{"formula": "CsK2TlNbO3F3", "sg": "I4mm, #107", "xc": "r2SCAN+rVV10", "density [g/cm^3]": 5.04, "decomposition energy ΔEd (compound minus competing phases) [meV per atom]": 42, "E_coh [eV/atom]": 4.75}
{"formula": "FeCo7Cu2Te2", "sg": "P3m1, #156", "xc": "r2SCAN", "remark": "the magnetic order is undecided", "net magnetic moment μ [Bohr magnetons per atom]": 0.0}
{"formula": "Cu2Ni2Mo3O12", "sg": "Pnma, #62", "xc": "r2SCAN+U", "bulk modulus B0 [GPa]": 84}
{"formula": "KCa2Ta3O10", "sg": "P21/c, #14", "xc": "r2SCAN", "bulk modulus B0 [GPa]": 87}
{"formula": "chrysoberyl (beryllium aluminate)", "xc": "r2SCAN", "high-frequency dielectric constant ε∞ (r2SCAN)": 2.99}
{"formula": "Sr5Ta4O15", "sg": "P-3m1", "xc": "HSE06", "calculated bandgap [eV]": 4.5, "lab value": "band gap = 4.75 eV (hexagonal, powder)"}
{"formula": "SrCa2O3", "sg": "I4/mmm, #139", "xc": "r2SCAN", "average volume per atom [A^3/atom]": 15}
{"formula": "Ta6Ni9Pt2CuCd2", "sg": "P4mm, #99", "xc": "r2SCAN", "G [GPa]": 49, "elastic modulus [GPa]": 133}
{"formula": "Sc2Co3Al", "sg": "P63/mmc, #194", "xc": "r2SCAN", "density [g/cm^3]": 5.56, "decomposition energy ΔEd (compound minus competing phases) [meV per atom]": -6, "E_coh [eV/atom]": 4.67, "electronic DOS g(EF) [per eV per atom]": 0.71}
{"formula": "MnTi2N3", "sg": "Cm, #8", "xc": "r2SCAN", "bulk modulus B0 [GPa]": 216}
{"formula": "LiSrMgGaSe4", "sg": "I-4, #82", "case": "potassium on the strontium site (K(Sr))", "xc": "the study of a defect (r2SCAN, against HSE06's band edges, with one trapped carrier's self-interaction removed)", "defect formation energy at mid-gap under the most favorable growth conditions [eV]": -0.25}
{"formula": "Li2Sr2AgAsTe2", "sg": "P63/mmc, #194", "xc": "r2SCAN+rVV10", "calculated bandgap [eV]": 0.9}
{"formula": "Be13C5N2", "sg": "P4/mmm, #123", "xc": "r2SCANh", "net magnetic moment μ [Bohr magnetons per atom]": 0.0}
{"formula": "BaCu2SnS4", "sg": "Ama2", "xc": "r2SCAN", "calculated bandgap [eV]": 1.1, "lab value": "BaCu2SnS4 (trigonal, P31): band gap = 1.88 eV"}
{"formula": "In3AlO6", "sg": "Pna21", "xc": "r2SCAN", "density [g/cm^3]": 6.23, "decomposition energy ΔEd (compound minus competing phases) [meV per atom]": 67, "E_coh [eV/atom]": 4.93}
{"formula": "manganese(II) phosphate (10-1) surface", "sg": "P21/c, #14", "xc": "r2SCAN+U", "surface energy γ [J m-2]": 0.7}